Q: What does r2SCAN + SOC give for Ba3Bi2Se6 [C2/m]?
A: The spin splitting ΔEVB is 0.00 meV, the k-linear spin-splitting coefficient of the valence band is 0.00 eV Å, the energy separation of the spin-split conduction bands is 0.00 meV and the conduction-band spin-splitting coefficient α is 0.00 eV Å.

Task: estimate the r2SCAN + SOC result for natisite-type Na2TiGeO5.
Answer: spin splitting ΔEVB 0.00 meV, k-linear spin-splitting coefficient of the valence band 0.00 eV Å, energy separation of the spin-split conduction bands 0.00 meV and conduction-band spin-splitting coefficient α 0.00 eV Å

Task: estimate the r2SCAN + SOC result for Ra2AsBr [R-3m].
Answer: spin splitting ΔEVB 0.00 meV, k-linear spin-splitting coefficient of the valence band 0.00 eV Å, energy separation of the spin-split conduction bands 0.00 meV and conduction-band spin-splitting coefficient α 0.00 eV Å

Q: What does r2SCAN + SOC give for Rb4Cd3Cl10 [I4/mmm]?
A: The spin splitting ΔEVB is 0.00 meV, the k-linear spin-splitting coefficient of the valence band is 0.00 eV Å, the energy separation of the spin-split conduction bands is 0.00 meV and the conduction-band spin-splitting coefficient α is 0.00 eV Å.

Task: estimate the r2SCAN + SOC result for Pt2ZrO6 [P-31m].
Answer: spin splitting ΔEVB 0.00 meV, k-linear spin-splitting coefficient of the valence band 0.00 eV Å, energy separation of the spin-split conduction bands 0.00 meV and conduction-band spin-splitting coefficient α 0.00 eV Å

Q: What does r2SCAN + SOC give for C22H12S4 [C2/c]?
A: The spin splitting ΔEVB is 0.00 meV, the k-linear spin-splitting coefficient of the valence band is 0.00 eV Å, the energy separation of the spin-split conduction bands is 0.00 meV and the conduction-band spin-splitting coefficient α is 0.00 eV Å.

Q: What does r2SCAN + SOC give for BiAlTeCl4 [I-4]?
A: The spin splitting ΔEVB is 0.00 meV and the energy separation of the spin-split conduction bands is 35 meV.

Task: estimate the r2SCAN + SOC result for Rb6I2BrCl3 [C2/m].
Answer: spin splitting ΔEVB 0.00 meV, k-linear spin-splitting coefficient of the valence band 0.00 eV Å, energy separation of the spin-split conduction bands 0.00 meV and conduction-band spin-splitting coefficient α 0.00 eV Å

Task: estimate the r2SCAN + SOC result for CaS2O3·6H2O [P-1].
Answer: spin splitting ΔEVB 0.00 meV, k-linear spin-splitting coefficient of the valence band 0.00 eV Å, energy separation of the spin-split conduction bands 0.00 meV and conduction-band spin-splitting coefficient α 0.00 eV Å

Q: What does r2SCAN + SOC give for C16H11Cl4CsO6 [P-1]?
A: The spin splitting ΔEVB is 0.00 meV, the k-linear spin-splitting coefficient of the valence band is 0.00 eV Å, the energy separation of the spin-split conduction bands is 0.00 meV and the conduction-band spin-splitting coefficient α is 0.00 eV Å.

Q: What does r2SCAN + SOC give for Ag2Cd3P10 [R3m]?
A: The spin splitting ΔEVB is 22 meV and the energy separation of the spin-split conduction bands is 0.00 meV.

Q: What does r2SCAN + SOC give for MgGaRhO4 [Imma]?
A: The spin splitting ΔEVB is 0.00 meV, the k-linear spin-splitting coefficient of the valence band is 0.00 eV Å, the energy separation of the spin-split conduction bands is 0.00 meV and the conduction-band spin-splitting coefficient α is 0.00 eV Å.